Simulation summary

DFT-PBEsol predicts that Sb substituting for Sn in stannite Cu2MnSnSe4 [I-42m] (1 in 4) has a substitution energy of 0.86 eV. hybrid DFT (HSE06) predicts that a lithium-on-tin substitution (site 1 of 3) in Sn4AuSb3 [Pmn21] (1 out of 16) (remark: doubtful: it includes the strain energy of another functional's geometry) has a substitution energy of -0.66 eV. r2SCAN+rVV10 predicts that an arsenic-on-oxygen substitution (site 1 of 4) in Zn2SiO4-V [Imma] (1 out of 16) (remark: doubtful: it includes the strain energy of another functional's geometry) has a substitution energy of 7.87 eV. MACE-MPA-0 (machine-learned potential) predicts that an iron-on-iridium substitution in D019 Ir3W (1 out of 18) has a substitution energy of 0.36 eV. hybrid DFT (HSE06) gives a sulfur-on-oxygen substitution (site 1 of 4) in W2MgO6 [Pmn21] (1 out of 24) a substitution energy of 3.50 eV. MS-B86bl predicts that an arsenic-on-tellurium substitution (next to 3 Mg and 1 Zn) in Zn2MgSeTe2 [P3m1] (1 out of 18) (remark: doubtful: it includes the strain energy of another functional's geometry) has a substitution energy of 1.60 eV. r2SCAN+D3(BJ) predicts that an iodine-on-tellurium substitution (next to 2 Hf and 1 Zr) in ZrHf3S5Te3 [Pm] (1 out of 6) has a substitution energy of -0.28 eV. DFT-PBEsol predicts that a lanthanum-on-strontium substitution in SrCsCO3F [Amm2] (1 out of 4) (remark: doubtful: it relaxed to a cell whose proportions differ from the given one's by over 8%) has a substitution energy of 1.74 eV.